First-principles data

- amorphous phase of In-Ga-Zn-O with 1:1:2 cation stoichiometry, Zn atom (bonded to 4 O; to 5 O without the defect; 2.25 Å from the defect) at an O vacancy (charge +2; the missing O was bonded to 4 Zn; nearest metals Zn at 2.2 Å, Zn at 2.5 Å, Zn at 2.6 Å, Ga at 3.3 Å and Ga at 3.6 Å): LAK on r²SCAN geometries (remark: such values missed their lab check; a learned potential made the glass; the sign means little, as η is near 1) quadrupole coupling C_Q of ⁶⁷Zn 27.2 MHz
- (10-10) face of AlN with all outermost Al singly NH2-terminated and all outermost N singly H-terminated, reaction N-H* + AlH3(NMe3) → N-AlH2(NMe3)* + H2 (first ligand exchange), 0.93 nm² surface cell: HSE06-D3(BJ)//r²SCAN+rVV10 (remark: r2SCAN+rVV10 missed its lab check on barriers; a higher saddle may lie on the way; a lower path may exist) activation barrier (from the adsorbed state) 1.10 eV, transition-state energy (relative to the separated reactants) -0.01 eV
- H-occupied O vacancy in amorphous Sn-Zn oxide with Sn:Zn = 1:1, averaged across sites: r²SCAN (remark: a learned potential made the glass; not checked against measurements; leaves out levels buried in the valence band, so may be too shallow; some of its traps are shallow in r2SCAN, and may ionise in a larger cell) filled Kohn-Sham defect level relative to the conduction band minimum (charge -1) -0.29 eV
- Si(100)-(2×1), with one Cl on each dimer atom, after 6.8 exchanges per nm² of Cl for F, one impact of a neutral 25 eV Ar atom, incident along the normal, on a line that passes 1.31 Å from Si 2.5 Å below the top and 0.63 Å from Si 3.8 Å below the top, slab at 0 K, depths below the host's highest atom, negative above it: r²SCAN molecular dynamics (remark: one trajectory, not a mean) kinetic energy of the slab (at 541.1 fs) 3.67 eV
- cubic boron arsenide in F-43m, H-C pair (H_i–C_As), charge 0, C3v symmetry, local vibrational mode: the 9th highest of 9, degenerate, in a phonon gap: r²SCAN share of the mode's kinetic energy (on a B 1.42 Å from the defect's H) 0.35, share of the mode's kinetic energy (on the defect's C) 0.29, share of the mode's kinetic energy (on a B 1.70 Å from the defect's C, the highest in share of 3 such) 0.10, share of the mode's kinetic energy (on a B 1.70 Å from the defect's C, the 2nd highest in share of 3 such) 0.05, share of the mode's kinetic energy (on a B 1.70 Å from the defect's C, the 3rd highest in share of 3 such) 0.04, angle of the motion from a ⟨110⟩ direction (for the defect's C) 9 degrees
- C-type yttria, vanadium substitutional on Y, charge +2, on the Y site with 6 O at 2.25 to 2.33 Å, atom: Y with 6 O at 2.21 to 2.54 Å, 4.0 Å from the defect: HSE06 ΔSCF on r²SCAN geometries (remark: such values missed their lab check, which had only other elements) core-level Y 3d binding-energy shift (relative to the same site in the perfect crystal) 0.75 eV, core-level Y 3d binding-energy shift (relative to the mean over Y's sites in the perfect crystal) 0.72 eV
- solid Pb(C11H21Si2)2 (C11H21Si2 has SMILES C[Si](C)(C)c1cc[c-]([Si](C)(C)C)c1), molecular solid, P21/c, 4 f.u. per primitive cell: r²SCAN+rVV10//rev-vdW-DF2 (remark: the same calculation in rev-vdW-DF2 missed its lab check on differences between like compounds) static sublimation energy (no vibrations) 147.6 kJ/mol, sublimation enthalpy at 298 K (estimated as the static energy minus 2RT) 142.7 kJ/mol
- pristine Al(111), surface Al atom (bonded to 9 Al, and to Si of the adsorbate; 0.2 Å above the adsorbate-free surface's top heavy atom) beside reacted Si2Cl6 (split into Cl5Si2 (on Al) and Cl (on Al)), surface coverage 0.91 nm⁻²: RPBE ΔSCF on r²SCAN+rVV10 geometries (remark: its lab check passed, but had no case like this; other products may be lower) core-level Al 2p3/2 binding energy (from the Fermi level, calibrated to one measured line) 72.62 eV, core-level Al 2p3/2 binding-energy shift (relative to the substrate's own line) -0.02 eV
- hydroxylated α-cristobalite SiO2(101) (single silanols, 4.9 OH/nm²), band of the O-H stretch of hydrogen-bonded OH bonded to Si (the lower in wavenumber of 2 such; one mode per cell) at the reacting site after the step O-Ru(EtCp)* + N2H4 → O-Ru(NHNH2)* + EtCpH (earlier: Ru(EtCp)(dmpd) binds at O-H and loses dmpd as Hdmpd; dmpd = 2,4-dimethylpentadienyl), 1.6 nm² supercell: PBEsol (remark: the product may have lower forms) mean length of the stretching bonds 1.068 Å
- monoclinic HfO2 in P21/c, Al on Hf's site next to Sn on Hf's site, charge 0, spin 1/2, about C1 symmetry, nucleus: O with 1 Sn at 2.04 Å and 2 Hf at 2.07 to 2.17 Å, 2.77 Å from the atom with the most spin: HSE06 (remark: a lower, rearranged state exists) principal ¹⁷O hyperfine value (smallest in size) -0.12 MHz, principal ¹⁷O hyperfine value (middle in size) -0.41 MHz, principal ¹⁷O hyperfine value (largest in size) -17.2 MHz, core-polarization part of the isotropic ¹⁷O hyperfine coupling 4.43 MHz
- adsorbate-free GaAs(110), recoil ejection of Ga from the surface, Ga bound to the surface by 3 Ga-As bonds and 0.66 Å lower than the top atom of the slab, kicked 25° off the outward normal along a random unobstructed azimuth, 1.35 nm² lateral cell, 0 K: HSE06 on r²SCAN geometries (remark: not checked against measurements) frozen-atom removal energy (to take neutral Ga far away with every atom frozen) 5.75 eV
- aqueous oxidation of the Si-H bond of SiH2(GeH3)-H (a SiGe cluster model) by H2O2 with NH3, microsolvated by 3 additional waters, 1 M etchant with its components preassociated, oxidation via a stepwise route: r²SCAN-D4/SMD//B3LYP-D4 (remark: this method missed its lab check) Gibbs energy of the reactant complex relative to the separated reactants (25 °C) 26.8 kJ/mol, Gibbs energy of the first transition state relative to the separated reactants (Si-O forms, 25 °C) 53.1 kJ/mol, Gibbs energy of the intermediate relative to the separated reactants (adduct, 25 °C) 47.8 kJ/mol, Gibbs energy of the second transition state relative to the separated reactants (H-O forms, Si-H breaks and O-O breaks, 25 °C) 65.6 kJ/mol, Gibbs energy of the product complex relative to the separated reactants (25 °C) -394.3 kJ/mol
- amorphous InGaZnO4 (cooled at 3 K/ps), O atom (bonded to 2 Ga and 1 Zn; 2.92 Å from the defect) at an O vacancy (charge 0; the missing O was bonded to 1 In, 1 Ga and 1 Zn; nearest metals Ga at 1.6 Å, Zn at 1.6 Å, In at 1.9 Å, Ga at 3.5 Å and Ga at 3.6 Å): r²SCAN (remark: not checked against measurements; a learned potential made the glass; with the core hole its sign may differ) initial-state O 1s binding-energy shift (relative to its element's mean in the defect-free film) -0.02 eV, initial-state O 1s binding-energy shift (relative to the same atom without the defect) -0.13 eV
- 3C-silicon carbide, N-B pair (N_C–B_C), 3C polytype, charge +1, spin 1/2, about Cs symmetry, nucleus: Si with 3 C at 1.89 Å and 1 B at 1.94 Å, 1.94 Å from the atom with the most spin: HSE06 (remark: the isotropic part lacks core polarization) isotropic ²⁹Si hyperfine coupling a 20.7 MHz, axial ²⁹Si hyperfine coupling b (A∥ = a + 2b) 0.49 MHz
- aqueous [Ca(C2H5O7P2)(H2O)6]⁻, capped trigonal prismatic, singlet, ligand bound by 1 phosphoryl O, protonated at alcohol O and phosphoryl O; ligand, in any protonation state: 1-hydroxyethane-1,1-diphosphonate: ωB97M-V/SMD//B3LYP-D4 with 12 explicit outer waters total intrinsic atomic orbital charge on the outer waters -0.08 e
- the reaction AlClF2* → AlF2* + Cl* on Al-terminated NiAl(100): RPBE//rev-vdW-DF2 activation barrier from the adsorbed reactant 0.28 eV, energy of the transition state relative to the gas-phase reactant -1.76 eV
- a Si vacancy near the interface of Al2O3 on Si(001), 1.8 Å into the Si from interface 2, the lower (001) face of Si against Al2O3, at a site bonded to 4 Si: HISS (remark: one site in one model; one charge is only metastable; a nearby site is lower; a lower state of another sort isn't counted; includes a wider rearrangement of the stack; the carrier is trapped on other atoms nearby; the same calculation in HSE06 missed its lab check) transition level above valence band of Si (-1/-2) 1.49 eV
- ordered Hf0.5Zr0.5O2 in Pc, H-W pair (H_i–W_Hf), polar orthorhombic phase, Hf and Zr in alternate (001) planes, charge -1, spin 1, about C1 symmetry, nucleus: W with 1 H at 1.70 Å and 6 O at 2.05 to 2.20 Å, part of the defect and with the most spin: HSE06 (remark: transition-metal guests' couplings missed their lab check; much of the isotropic part may be the PAW potential's error; the PAW potential made test molecules' isotropic parts too large; the orbital term is left out, and may be large; the isotropic part lacks core polarization; in a test radical the isotropic part was over 25% off the all-electron value) isotropic ¹⁸³W hyperfine coupling a -157 MHz
- NH2NH adsorbed on Ir(111) precovered with 1.2 (EtCp) per nm², 1.61 nm² cell: r²SCAN+rVV10//rev-vdW-DF2 (remark: the same calculation in rev-vdW-DF2 missed its lab check on clean surfaces) formation energy (against NH3(g) and H2(g)) 0.68 eV
- bare Mo(110) surface, band of the C-H stretch of CH bonded to two C and two Mo (4 modes per cell) at the reacting site after the step RuCp2 → Ru(C5H5)* + C5H5*, 1.1 nm² supercell: r²SCAN+rVV10 (remark: not checked against measurements; the product may have lower forms) infrared intensity (per cell, field normal to the surface) 0.6 km/mol
- amorphous InGaO_x (In/Ga = 1/5), O atom (bonded to 1 In and 2 Ga; 2.89 Å from the defect) at interstitial H (charge -1; as H on metal; nearest metals Ga at 1.5 Å, In at 2.2 Å, Ga at 2.7 Å, Ga at 3.1 Å and Ga at 3.2 Å): LAK on r²SCAN geometries (remark: such values missed their lab check; a learned potential made the glass; usually not the lowest form at this charge) quadrupole coupling C_Q of ¹⁷O 4.87 MHz
- reaction ScCp2* + AlH3Cl* → ScHCp2* + AlH2Cl* on Al/Sc-terminated Al3Sc(111): harmonic transition-state theory on r²SCAN+rVV10//rev-vdW-DF2 (remark: the same calculation in rev-vdW-DF2 missed its lab check on barriers; an adsorbate's ring lies on the surface, and has nearly left its metal; only an estimate, as no saddle converged) log10 of the backward rate constant in s⁻¹ (300 °C, per site at unit coverages) 8.3
- GaSb in F-43m, recoiling Sb atom, bonded to 4 Ga, 144-atom cell at 0 K, kicked about 3° off [110], 33° from pointing at a bonded neighbour, on a line that passes 0.2 Å from the Sb atom 4.3 Å ahead, one trajectory after a recoil of 15.7 eV: r²SCAN molecular dynamics potential energy over the perfect crystal's (at 76.39 fs) 7.97 eV, potential energy over the perfect crystal's (at 117.43 fs) 10.44 eV, potential energy over the perfect crystal's (at 174.83 fs) 12.18 eV, potential energy over the perfect crystal's (at 257.33 fs) 12.68 eV, potential energy over the perfect crystal's (at 384.83 fs) 9.63 eV, potential energy over the perfect crystal's (at 579.79 fs) 8.56 eV
- an extra S atom in amorphous Ti35Si22N43, mean over cells, without zero-point energy: PBEsol on rescaled r²SCAN geometries (remark: not checked against measurements; the glass itself settled at a saddle, which makes this unsure; for H in metallic glasses such barriers are mostly above the measured ones; a learned potential made the glass) activation energy of permeation (per atom, from triplet S2 gas) 0.90 eV
- Ga_As near the Al2O3/As-terminated GaAs(001) interface, 1.5 Å into the GaAs from interface 2, the lower As-terminated (001) face of GaAs against Al2O3, at a site bonded to 1 Al + 1 As + 2 Ga: HSE06 (remark: one site in one model) net spin moment (charge state +1) 1 μB, length of the Ga atom's shortest bond, to As (charge state +1) 2.515 Å, intrinsic atomic orbital (IAO) charge of the Ga atom (charge state +1) 0.14 e, largest Hirshfeld spin of one atom, on Ga (charge state +1) 0.22 μB
- amorphous In-Ga oxide (In:Ga = 1:2), O atom (neighbours Ga at 1.82 Å (which has 5 O), Ga at 1.89 Å (5 O), Ga at 2.04 Å (5 O)), defect-free, quenched sample 3, 1 eV broadening, energy scale calibrated to ZnO's measured peak: r²SCAN with a full core hole (remark: not checked against measurements; a learned potential made the glass) peak cross-section of the O K-edge absorption (1st of 2 peaks) 1.47 Mb, peak cross-section of the O K-edge absorption (2nd of 2 peaks) 0.68 Mb
- bare Co(0001) surface, band of the rock of CH3 bonded to C (mixed with the C-C stretch of CH3 bonded to C; one mode per cell) at the reacting site after the step EtSH → SEt* + H* (EtSH dissociates at a bond to H), 0.8 nm² supercell: r²SCAN+rVV10 (remark: not checked against measurements; the product may have lower forms) infrared intensity (per cell, field normal to the surface) 4.7 km/mol
- fluorinated wurtzite ZnO(10-10), with 11.9 F per nm², I atom (in H2ISi; bonded to Si) of reacted SiH2I2 (split into FH2ISi (with F from the slab, with no bond to the surface) and I (on Zn)), coverage 0.75 per nm²: PBEsol ΔSCF on r²SCAN+rVV10 geometries (remark: not checked against measurements; the surface is metastable, as it has a lower form; other products may be lower) core-level I 3d5/2 binding-energy shift (relative to I bonded to Si in gaseous SiH2I2) -0.38 eV
- rutile germania in P42/mnm, O monovacancy (V_O), total magnetic moment 0 μB for q = +2 and 1 μB for q = +1: HSE06 (remark: one charge is never the lowest (negative U); from an extrapolated curve; such barriers missed their lab check, and real ones can be far lower) classical capture barrier from the configuration-coordinate curves (electron capture at charge +2) 0.00 eV, Marcus capture barrier (electron capture at charge +2) 0.01 eV, Marcus capture barrier (hole capture at charge +1) 0.46 eV
- B-O bond cleavage in BF2-OSi(OH)3 (a borosilicate glass cluster model) by F⁻ in aqueous solution, 3 additional explicit water molecules, 1 M etchant, associative mechanism: r²SCAN-D4/SMD//B3LYP-D4 (remark: this method missed its lab check; the change with temperature is unreliable; the vibrations don't confirm a saddle) log10 of the Eyring rate per bond in s⁻¹ (80 °C, 1 mol/L of etchant) -0.5
- zircon (ZrSiO4), Y substitutional on Zr (Y_Zr), total magnetic moment 1 μB for q = 0 and 0 μB for q = -1: HISS + one-dimensional multiphonon theory with HSE06 coupling (remark: the carrier changes its orbital on the way; from an extrapolated curve; other routes probably dominate; near or past the s-wave limit, so it only shows fast capture; such values missed their lab check badly, and real capture can be far faster) direct multiphonon capture cross-section at 300 K (hole capture at charge -1) 2e-14 cm²
- Hf0.25Zr0.75O2:Al (Pca2₁, 12.5% cation-site substitution, 3.12% of O sites vacant for charge balance), fully relaxed Zr21Hf7Al4O62 supercell, one special quasi-random structure: PBEsol (remark: not checked against measurements; a more distorted form of the stress-free polar phase is lower) mean optical permittivity 5.15